First-principles data

Q: What does PET-MAD-S 1.6 (machine-learned potential) give for tetragonal SrTiPt2Ga intermetallic [I-4m2, #119]?
A: The shear modulus (Hill average) is 34.50 GPa, the Young's modulus (Hill average) is 92.94 GPa, the elastic constant C11 is 133.2 GPa, the elastic constant C12 is 78.01 GPa, the elastic constant C13 is 87.21 GPa and the elastic constant C33 is 141.5 GPa.

Q: What does EAM (force field) give for tetragonal Co2Pt2NiAl intermetallic [P4mm, #99] (remark: doubtful: it relaxed to a cell whose proportions differ from the given one's by over 8%)?
A: The shear modulus (Hill average) is 52.90 GPa, the Young's modulus (Hill average) is 142.1 GPa, the elastic constant C11 is 238.0 GPa, the elastic constant C12 is 89.84 GPa, the elastic constant C13 is 129.6 GPa and the elastic constant C33 is 183.8 GPa.

Task: estimate the GGA-PBEsol result for Pt6CuSb [Fm-3m].
Answer: shear modulus (Hill average) 63.76 GPa, Young's modulus (Hill average) 175.7 GPa, elastic constant C11 302.2 GPa, elastic constant C12 207.5 GPa, elastic constant C44 77.79 GPa and Poisson's ratio (Hill average) 0.378

Task: estimate the PET-MAD-S 1.6 (machine-learned potential) result for triclinic GaSc3AlN5 (gallium scandium aluminum nitride) [P1, #1].
Answer: shear modulus (Hill average) 57.09 GPa, Young's modulus (Hill average) 153.0 GPa, highest zone-centre vibration of the computed cell 670.8 cm⁻¹, energy of mixing from GaAl4N5 and GaSc4N5 in the I-4 structure 28.14 meV/atom, Poisson's ratio (Hill average) 0.340 and longitudinal speed of sound in a polycrystal 7.801 km/s

Task: estimate the MACE-MPA-0 (machine-learned potential) result for tetragonal La3Ni2Au intermetallic [P4/mmm, #123].
Answer: shear modulus (Hill average) 8.63 GPa, Young's modulus (Hill average) 24.61 GPa, elastic constant C11 85.55 GPa, elastic constant C12 40.14 GPa, elastic constant C13 42.24 GPa and elastic constant C33 80.44 GPa

Task: estimate the SevenNet-l3i5 (machine-learned potential) result for monoclinic Pb4Hg2Se3Te3 [Cm, #8] (remark: doubtful: the cell is unstable against strain in DFT).
Answer: shear modulus (Hill average) 11.98 GPa, Young's modulus (Hill average) 29.02 GPa, Poisson's ratio (Hill average) 0.211, longitudinal speed of sound in a polycrystal 2.015 km/s, transverse speed of sound in a polycrystal 1.219 km/s and elastic Debye temperature 126.7 K

Task: estimate the GGA-PBEsol result for monoclinic Cu2NiSiO4 [P2/m, #10].
Answer: shear modulus (Hill average) 74.27 GPa, Young's modulus (Hill average) 196.8 GPa, largest spin moment on one atom 1.511 μB, Poisson's ratio (Hill average) 0.325, longitudinal speed of sound in a polycrystal 7.013 km/s and transverse speed of sound in a polycrystal 3.571 km/s

Q: What does PET-OMAD-S (machine-learned potential) give for rhombohedral In7P2As4Sb [R3m, #160]?
A: The shear modulus (Hill average) is 24.50 GPa, the Young's modulus (Hill average) is 63.80 GPa, the elastic constant C11 is 90.84 GPa, the elastic constant C12 is 37.78 GPa, the elastic constant C13 is 31.75 GPa and the elastic constant C33 is 100.1 GPa.

Q: What does GGA-PBEsol give for rhombohedral In2Al2AsSb3 [R3m, #160]?
A: The shear modulus (Hill average) is 25.36 GPa, the Young's modulus (Hill average) is 65.21 GPa, the elastic constant C11 is 89.01 GPa, the elastic constant C12 is 34.27 GPa, the elastic constant C13 is 28.48 GPa and the elastic constant C33 is 96.05 GPa.

Task: estimate the GGA-PBEsol result for Sc2Ga2InN5 [Immm].
Answer: shear modulus (Hill average) 124.2 GPa, Young's modulus (Hill average) 309.8 GPa, highest zone-centre vibration of the computed cell 655.3 cm⁻¹, Poisson's ratio (Hill average) 0.247, longitudinal speed of sound in a polycrystal 7.638 km/s and transverse speed of sound in a polycrystal 4.424 km/s

Q: What does PET-OMat-S (machine-learned potential) give for Ta3Si4 [I4/mmm]?
A: The shear modulus (Hill average) is 98.59 GPa, the Young's modulus (Hill average) is 248.8 GPa, the elastic constant C11 is 238.4 GPa, the elastic constant C12 is 147.0 GPa, the elastic constant C13 is 117.4 GPa and the elastic constant C33 is 332.4 GPa.

Q: What does GGA-PBEsol give for hexagonal vanadium phosphide (VP) [P-6m2, #187]?
A: The shear modulus (Hill average) is 117.5 GPa, the Young's modulus (Hill average) is 291.6 GPa, the elastic constant C11 is 258.6 GPa, the elastic constant C12 is 101.5 GPa, the elastic constant C13 is 162.7 GPa and the elastic constant C33 is 398.6 GPa.